crystal	system	method	remark	result
Ru(dmbd)(CO) adsorbed on Al/Ru-terminated RuAl(110)	dmbd: 2,3-dimethylbutadiene	rev-vdW-DF2	-	length of the longest C-C bond within the adsorbed species 1.50 Å; d_C–O of the adsorbed species 1.24 Å
chd adsorbed on Mo(110) precovered with 8.0 Cl per nm²	1.12 nm² cell, chd: 1,3-cyclohexadiene	rev-vdW-DF2	-	length of the longest C-C bond within the adsorbed species 1.53 Å
Hf(CpH)(NH2)Cl adsorbed on Hf/N-terminated HfN(100)	-	rev-vdW-DF2	-	length of the longest C-C bond within the adsorbed species 1.55 Å; d_Hf–Cl of the adsorbed species 2.51 Å; d_Hf–N of the adsorbed species 2.22 Å
Co(EtCp)2 adsorbed on Si-terminated CoSi2(111) precovered with 4.7 I per nm²	1.49 nm² cell	rev-vdW-DF2	includes a transfer of charge that depends on the cell, and is probably overstated	length of the longest C-C bond within the adsorbed species 1.53 Å; largest Co-C bond length inside the adsorbate 2.06 Å
Ni(cyclo[CCHCHCHCH])(NO) adsorbed on Ni/Si-terminated NiSi(010) (axes b < a < c)	-	rev-vdW-DF2	an adsorbate's ring lies on the surface, and has nearly left its metal	length of the longest C-C bond within the adsorbed species 1.51 Å; d_Ni–C of the adsorbed species 2.33 Å; d_Ni–N of the adsorbed species 1.82 Å; d_N–O of the adsorbed species 1.48 Å